crystal & case & functional & remark & result \\
\hline
amorphous ZnSnO3 network & reaction Sn-O + HF → Sn-F + H-O of one molecule with one Sn-O bond, one scissile bond of 2.05 Å selected for a low-lying transition state, with 6 O around the target Sn and 3 Sn around the leaving O, whose other bonds are at 109° and 144° to it & rev-vdW-DF2 on r2SCAN+rVV10 geometries & the same calculation in r2SCAN+rVV10 missed its lab check on reaction energies; a learned potential made the glass; other bonds change too; the search is unsure in glasses with a metal; the attacked bond doesn't fully break; the energy may include a settling of the glass & reaction energy relative to the gas-phase molecule and the pristine glass (negative = exothermic) 0.14 eV \\
transfer of one O atom from adsorbed CH3C(O)2CHC(CH3)O to the Pt(111) surface to leave adsorbed acetylacetonate & acac: acetylacetonate & RPBE//rev-vdW-DF2 & not checked against measurements & surface reaction energy ΔE, each adsorbate in its own cell -0.07 eV \\
reaction Hf(CH3)2Cp2* → Hf(cyclo[CCHCHCHCH])(CH3)2(Cp)* + H* on Hf/N-terminated HfN(100) & - & r2SCAN+rVV10//rev-vdW-DF2 & this method puts whole depositions too far uphill; an adsorbed state has a lower form, perhaps behind a barrier & surface reaction energy ΔE, each adsorbate in its own cell -2.30 eV \\
H-free a-SiO_xC_y with 9 at.% C (cell composition Si42C10O64) & reaction Si-C + HBr → Si-Br + H-C of one molecule with one Si-C bond, minimum over the sampled bonds of this type & r2SCAN+rVV10 & this method missed its lab check on reaction energies; the glass is a bond-switching model & reaction energy relative to the gas-phase molecule and the pristine glass (negative = exothermic) -2.32 eV \\
cleavage of the Al(C2H5)2–acac bond of adsorbed Al(C2H5)2(acac) on the Al-terminated (100) surface of NiAl & acac: acetylacetonate & rev-vdW-DF2 & this method puts whole depositions too far uphill & surface reaction energy ΔE, each adsorbate in its own cell 0.14 eV \\
organosilicate glass (SiCOH) with one methyl group to each Si (modelled as Si22C22O33H66) & reaction Si-O + H2S → Si-SH + H-O of one molecule with one Si-O bond, at one 1.61 Å bond picked as typical, with the attacked Si bonded to 3 O and 1 C, and the leaving O to 2 Si at an angle of 149° to the bond & r2SCAN on r2SCAN+rVV10 geometries & the same calculation in r2SCAN+rVV10 missed its lab check on reaction energies; the glass is a bond-switching model & reaction energy relative to the gas-phase molecule and the pristine glass (negative = exothermic) 1.28 eV \\
the reaction AlH3(N(CH3)3)* → AlH3* + N(CH3)3* on Al-terminated D023-ZrAl3(110) & - & r2SCAN+rVV10//rev-vdW-DF2 & this method puts whole depositions too far uphill & surface reaction energy ΔE, each adsorbate in its own cell -0.21 eV \\
amorphous CaMgSi2O6 network & reaction Mg-O + HF → Mg-F + H-O of one molecule with one Mg-O bond, for a single typical 1.97 Å bond, target Mg 4-fold coordinated by O, leaving O attached to 1 Si and 2 Mg at 112° and 125° to the bond & r2SCAN on r2SCAN+rVV10 geometries & the same calculation in r2SCAN+rVV10 missed its lab check on reaction energies; a learned potential made the glass; other bonds change too; the search is unsure in glasses with a metal; the molecule falls apart with no barrier; the attacked bond doesn't fully break & reaction energy relative to the gas-phase molecule and the pristine glass (negative = exothermic) -0.24 eV \\
the reaction cyclo[CH(SiCl2)CHCHCHCH]* → cyclo[CH(SiCl)CHCHCHCH]* + Cl* on Si/Ti-terminated Ti5Si3(0001) & - & r2SCAN+rVV10//rev-vdW-DF2 & not checked against measurements; run without spin, with rev-vdW-DF2's change with spin added; the program warned about an electronic state & surface reaction energy ΔE, each adsorbate in its own cell -1.20 eV \\
amorphous Ta2O5 surface with an OH density of 4.7 nm⁻² & reaction O-H* + O-AlCl2* → (O)2AlCl* + HCl (later ligand exchange; following O-H* + AlCl3 → O-AlCl2* + HCl; the grafted Al is bonded to one O and two OH of the surface), periodic surface cell, 1.27 nm² & ωB97M-V//r2SCAN+rVV10 & not checked against measurements; one patch of a glass that a learned potential made & ΔE_rxn (separated products) 1.43 eV; E_rxn, adsorbed final state, no desorption 1.14 eV; energy cost of desorbing the gaseous product from the surface 0.29 eV \\
dissociation of adsorbed CH3CH2OH into adsorbed CH3CH2O and H on PF3-precovered Mo(110) (3.6 PF3 per nm²) & cell cross-section 1.12 nm^2 & RPBE//rev-vdW-DF2 & not checked against measurements & surface reaction energy ΔE, each adsorbate in its own cell -1.02 eV \\
the reaction Ru(CH3C(O)CHC(CH2)O)(acac)2* → Ru(acac)2* + CH3C(O)CHC(CH2)O* on Ru(10-11) & acac: acetylacetonate & r2SCAN+rVV10//rev-vdW-DF2 & this method puts whole depositions too far uphill; close to its periodic image, so may depend on the cell's size & surface reaction energy ΔE, each adsorbate in its own cell -0.70 eV \\
AlSb (110) surface, otherwise clean & reaction H2(g) + Cl* → H* + HCl(g) (exchange with a surface group; the molecule's H atom bonds to the surface group's Cl atom, and the rest of the molecule stays on the surface) at a surface Al atom, co-adsorbed H on an adjacent Sb, slab supercell with 1.61 nm² surface area per side & HSE06-D3(BJ)//r2SCAN+rVV10 & not checked against measurements & E_rxn (separated products vs. separated reactants) 1.56 eV \\
elementary step Si2H6* + Br* → SiH3SiH2* + HBr* on HfSi(210) with Si termination (b < c < a setting) & - & rev-vdW-DF2 & not checked against measurements; an adsorbate has partly split & surface reaction energy ΔE, each adsorbate in its own cell 1.24 eV \\
the reaction POF3* → PF2O* + F* on Rh(100) & - & rev-vdW-DF2 & not checked against measurements & surface reaction energy ΔE, each adsorbate in its own cell -0.73 eV \\
the reaction SiH2N(C(CH3)(NCH3))(CH3)* → SiHN(C(CH3)(NCH3))(CH3)* + H* on Co/Si-terminated CoSi2(110) & - & RPBE//rev-vdW-DF2 & not checked against measurements & surface reaction energy ΔE, each adsorbate in its own cell 0.05 eV \\